DFT results

Compound, Space group, Functional, Remark, Result
Na2ErYTe4 (sodium erbium yttrium telluride), "P2/m, monoclinic", DFT-HSE06, 4f levels left out, calculated band gap 1.82 eV
C14H38N8NiO12, "P-1, triclinic", r2SCAN+rVV10, -, average Bader volume of N 13.7 Å3; average Bader volume of H 4.1 Å3; average Bader volume of Ni 9.0 Å3; average Bader volume of C 7.7 Å3; average Bader volume of O 16.5 Å3
KBaMnO4 (potassium barium manganese oxide), "Pnma, orthorhombic", r2SCAN+U shifted to the HSE06 gap, -, index of refraction along a at a wavelength of 589 nm 1.95; refractive index along the b axis at 589 nm 1.96; refractive index at 589 nm for light polarized along c 1.94
RbNa3Ga4Se6, C2/m, r2SCAN+rVV10, -, mean atomic volume 25.4 A^3/atom